Calculated properties

CCSD(T)//PBE0-D3(BJ) run on gas-phase reaction InH2(NEtMe) → InH3 + MeN=CHMe (remark: not checked against measurements) finished: Δ‡H at 298 K (one step) = 130.0 kJ mol⁻¹
optB88-vdW//rev-vdW-DF2 run on reaction RuCp2(g) + 2.024 Al(CH3)3(g) → RuAl(s) + 1.024 Al(CH3)2Cp(g) + 4/3 CpH(g) + 47/21 CH4(g) (remark: this method missed its lab check, putting depositions too far uphill) finished: electronic reaction energy ΔEr = -1.99 eV, Gibbs free energy change at 200 °C for gaseous reactants and products each at 1 bar = -2.66 eV, Gibbs free energy change at 300 °C for gaseous reactants and products each at 1 bar = -2.80 eV, Gibbs free energy change at 400 °C for gaseous reactants and products each at 1 bar = -2.94 eV
r2SCAN+rVV10//rev-vdW-DF2 run on Si-terminated hexagonal MoSi2(10-11) with adsorbed SiH3Br (remark: the same calculation in rev-vdW-DF2 missed its lab check on binding energies) finished: ΔG_ads (harmonic approximation, 200 °C, 10 Pa) = 0.73 eV, ΔG_ads (harmonic approximation, 300 °C, 10 Pa) = 0.95 eV, ΔG_ads (harmonic approximation, 400 °C, 10 Pa) = 1.16 eV
one-shot HSE06 on r2SCAN+rVV10 orbitals and geometries run on isolated slab of 6 cation layers cleaved from bulk rutile TiO2 (P42/mnm) along the (101) plane, 2×1 supercell, 3 H2O adsorbed on each surface per 50 Å² cell (remark: the same calculation in r2SCAN+rVV10 missed its lab check) finished: surface energy γ (mean of both faces, relative to the crystal and free H2O at 0 K) = 0.0 J m⁻², binding energy per adsorbed H2O relative to the pristine film (negative for favorable binding) = -1.138 eV
HSE06 run on oxygen vacancy (V_O) in amorphous indium gallium zinc oxide with In:Ga:Zn = 1:3:6, 1 In, 1 Ga and 2 Zn in the first coordination shell of the O site, averaged over 3 sites (remark: a learned potential made the glass; not checked against measurements; the RPA puts such levels lower in energy; some of its traps are shallow in r2SCAN, and may ionise in a larger cell) finished: (2+/0) defect level below the bottom of the conduction band = -0.16 eV, E_CBM − ε(+2/0), with any energy-lowering hop made in each charge state = -0.29 eV
PBE0-D3(BJ)//ωB97X-D3(BJ) run on dissociative electron capture by gaseous IrOF2 to give IrOF + F⁻ (remark: not checked against measurements) finished: thermodynamic threshold (T = 0 K) = 0.13 eV
rev-vdW-DF2//r2SCAN+rVV10 run on AlCl3 on the bare GaN(10-10) surface, coverage 1.01 per nm², reacted: split into AlCl2 (on Ga and N) and Cl (on Ga), 1 Al-Cl bond opened (remark: not checked against measurements; counts from the monomer, though the vapour can be largely dimers; other products may be lower) finished: E_ads for reactive adsorption from the gas phase (negative if exothermic) = -3.20 eV
DD-r2SCAN run on monoclinic HfO2 [P2_1/c, no. 14], Hf self-interstitial (Hf_i), net magnetization 1 μB (q = +1), 0 μB (q = 0), metastable geometry for q = 0 (remark: the host also self-traps holes; such values missed their lab check) finished: vertical emission energy for radiative capture of a hole by the defect in charge state 0 = 4.68 eV, vertical hole photoionization energy of the defect in charge state +1 = 6.15 eV